First-principles data

DFT (r2SCAN) run on Tl2CeU3O12 [R-3m, no. 166] finished: energy offset between the first and second valence bands = 0.00 eV
DFT (r2SCAN) run on PbCuScSe2S [Cmcm] finished: energy offset between the first and second valence bands = 0.00 eV
r2SCAN+rVV10 run on HgHfS2 [R3m, no. 160] finished: energy offset between the first and second valence bands = 2.66 eV
r2SCAN+rVV10 run on C6H5NO7PbS [P-1, no. 2] finished: energy offset between the first and second valence bands = 0.35 eV
r2SCAN+rVV10 run on RbInSnCl4 [I4mm, no. 107] finished: energy offset between the first and second valence bands = 2.21 eV
DFT (r2SCAN) run on Al2SnO(BO3)2 [R32, no. 155] finished: energy offset between the first and second valence bands = 0.78 eV
DFT (r2SCAN) run on ZnIn2SnO6 [R3, no. 146] finished: energy offset between the first and second valence bands = 0.00 eV
r2SCAN+rVV10 run on C12H22B12Cl12N4 [P-1] finished: energy offset between the first and second valence bands = 0.01 eV
r2SCAN+rVV10 run on Ba2TiSe4 [Pnma] finished: energy offset between the first and second valence bands = 0.01 eV
DFT (r2SCAN) run on TaNbIr2Ge2 [Pm, no. 6] finished: energy offset between the first and second valence bands = 0.00 eV
DFT (r2SCAN) run on La2SF4 [R-3m, no. 166] finished: energy offset between the first and second valence bands = 0.00 eV
DFT (r2SCAN) run on K2C2O4·H2O [C2/c, no. 15] finished: energy offset between the first and second valence bands = 0.00 eV
DFT (r2SCAN) run on Er2S3 [Pnma, no. 62] finished: energy offset between the first and second valence bands = 0.23 eV
DFT (r2SCAN) run on thortveitite-type In2Ge2O7 finished: energy offset between the first and second valence bands = 0.02 eV
DFT (r2SCAN) run on CaPdGeO5 [C2/c, no. 15] finished: energy offset between the first and second valence bands = 1.15 eV
r2SCAN+rVV10 run on Na4HfTe4 [I-42m, no. 121] finished: energy offset between the first and second valence bands = 0.00 eV
r2SCAN+rVV10 run on Zn2In2Se5 [R3m, no. 160] finished: energy offset between the first and second valence bands = 0.00 eV
DFT (r2SCAN) run on Fr4Pd(PO4)2 [P-1, no. 2] finished: energy offset between the first and second valence bands = 0.14 eV
DFT (r2SCAN) run on Nd3Si2S8I [C2/c, no. 15] finished: energy offset between the first and second valence bands = 0.05 eV
r2SCAN+rVV10 run on Mg3SnTe4 [P2/c, no. 13] finished: energy offset between the first and second valence bands = 0.22 eV
DFT (r2SCAN) run on Nd4N2S3 [C2/m, no. 12] finished: energy offset between the first and second valence bands = 0.64 eV
DFT (r2SCAN) run on PrZr2F11 [Ibam, no. 72] finished: energy offset between the first and second valence bands = 0.00 eV
DFT (r2SCAN) run on Na2PbO3 [C2/m, no. 12] finished: energy offset between the first and second valence bands = 0.00 eV
r2SCAN+rVV10 run on C20H22B2N2O14 [P-1, no. 2] finished: energy offset between the first and second valence bands = 0.04 eV
DFT (r2SCAN) run on CuNbO3 [R-3] finished: energy offset between the first and second valence bands = 0.00 eV
r2SCAN+rVV10 run on CsSrTaS4 [P2_1/m, no. 11] finished: energy offset between the first and second valence bands = 0.01 eV
r2SCAN+rVV10 run on (NH4)2CO3·H2O [Pnma, no. 62] finished: energy offset between the first and second valence bands = 0.00 eV
DFT (r2SCAN) run on Cs3KCd2Sn2 [Pm] finished: energy offset between the first and second valence bands = 0.23 eV
r2SCAN+rVV10 run on Cs3NaAu2As2 [Pm, no. 6] finished: energy offset between the first and second valence bands = 0.48 eV
DFT (r2SCAN) run on Li4Ta3NbO12 [R3] finished: energy offset between the first and second valence bands = 0.00 eV
DFT (r2SCAN) run on Sr2ZnSi2O7 [P-42_1m, no. 113] finished: energy offset between the first and second valence bands = 0.14 eV
DFT (r2SCAN) run on Li2WO3(TeO3) [P2_1/c, no. 14] finished: energy offset between the first and second valence bands = 0.00 eV